First-principles data

Si-doped InAs (F-43m, 6.25% of In sites substituted, 1.1×10²¹ cm⁻³), periodic array of neutral dopants, at the undoped r2SCAN+rVV10 lattice, no spin-orbit coupling
functional: LAK on r2SCAN geometries
remark: not checked against measurements
band velocity relative to the undoped band's (corrected for the array's band folding, at the Fermi surface): 0.96
spectral weight kept by the unfolded band (at the Fermi surface): 81 %
share of the band on Si (at the Fermi surface): 7.1 %
share of the band on the replaced atom before doping (at the Fermi surface): 3.3 %

bulk SiGe (F-43m) in which 3.12% of the silicon sites are occupied by boron (impurity density 7.3×10²⁰ cm⁻³), ordered alloy, periodic array of neutral dopants, at the undoped r2SCAN lattice, no spin-orbit coupling
functional: HSE06 on r2SCAN geometries
remark: not checked against measurements
band velocity relative to the undoped band's (corrected for the array's band folding, at the Fermi surface): 1
spectral weight kept by the unfolded band (at the Fermi surface): 99 %
share of the band on B (at the Fermi surface): 1.7 %
share of the band on the replaced atom before doping (at the Fermi surface): 1.3 %

ZnO (P63mc) with Al on 2.78% of the Zn sites (1.2×10²¹ cm⁻³), periodic array of neutral dopants, at the undoped r2SCAN lattice, no spin-orbit coupling
functional: LAK on r2SCAN geometries
remark: not checked against measurements
band velocity relative to the undoped band's (corrected for the array's band folding, at the Fermi surface): 1
spectral weight kept by the unfolded band (at the Fermi surface): 99 %
share of the band on Al (at the Fermi surface): 0.6 %
share of the band on the replaced atom before doping (at the Fermi surface): 1.2 %

InGaZnO4 (R3m) with Sb on 4% of the Ga sites (4.9×10²⁰ cm⁻³), crystal with Ga and Zn in separate layers, periodic array of neutral dopants, at the undoped r2SCAN lattice, no spin-orbit coupling
functional: r2SCAN
remark: not checked against measurements
band velocity relative to the undoped band's (corrected for the array's band folding, conduction band, at the level that one electron per dopant would reach): 0.89
spectral weight kept by the unfolded band (conduction band, at the level that one electron per dopant would reach): 78 %
share of the band on Sb (conduction band, at the level that one electron per dopant would reach): 4.0 %
share of the band on the replaced atom before doping (conduction band, at the level that one electron per dopant would reach): 0.6 %

2H-MoS2 (P63/mmc) with Nb on 2% of the Mo sites (3.7×10²⁰ cm⁻³), bulk layered crystal, periodic array of neutral dopants, at the undoped r2SCAN+rVV10 lattice, no spin-orbit coupling
functional: TASK on r2SCAN+rVV10 geometries
remark: not checked against measurements
band velocity relative to the undoped band's (corrected for the array's band folding, at the Fermi surface): 0.98
spectral weight kept by the unfolded band (at the Fermi surface): 88 %
share of the band on Nb (at the Fermi surface): 3.4 %
share of the band on the replaced atom before doping (at the Fermi surface): 1.4 %

Si-doped ZnO (P63mc, 1.39% of Zn sites substituted, 5.9×10²⁰ cm⁻³), periodic array of neutral dopants, at the undoped r2SCAN lattice, no spin-orbit coupling
functional: TASK on r2SCAN geometries
remark: not checked against measurements
band velocity relative to the undoped band's (corrected for the array's band folding, at the Fermi surface): 1
spectral weight kept by the unfolded band (at the Fermi surface): 97 %
share of the band on Si (at the Fermi surface): 0.3 %
share of the band on the replaced atom before doping (at the Fermi surface): 0.6 %

Si3Ge (P-4m2) with Sn on 12.5% of the Ge sites (1.5×10²¹ cm⁻³), ordered alloy, periodic array of neutral dopants, at the undoped r2SCAN lattice, no spin-orbit coupling
functional: HSE06 on r2SCAN geometries
remark: not checked against measurements
band velocity relative to the undoped band's (corrected for the array's band folding, conduction band, at the level that one electron per dopant would reach): 1
spectral weight kept by the unfolded band (conduction band, at the level that one electron per dopant would reach): 98 %
share of the band on Sn (conduction band, at the level that one electron per dopant would reach): 4.9 %
share of the band on the replaced atom before doping (conduction band, at the level that one electron per dopant would reach): 4.4 %

Si3Ge (P-4m2) at a substitutional Bi doping level of 1.5×10²¹/cm³ (4.17% of Si positions), ordered alloy, periodic array of neutral dopants, site beside 2 Si and 2 Ge, at the undoped r2SCAN lattice, site symmetry mm2, no spin-orbit coupling
functional: HSE06 on r2SCAN geometries
remark: not checked against measurements; another form is close in energy, and other methods may prefer it
band velocity relative to the undoped band's (corrected for the array's band folding, at the Fermi surface): 1
spectral weight kept by the unfolded band (at the Fermi surface): 86 %
share of the band on Bi (at the Fermi surface): 9.2 %
share of the band on the replaced atom before doping (at the Fermi surface): 3.0 %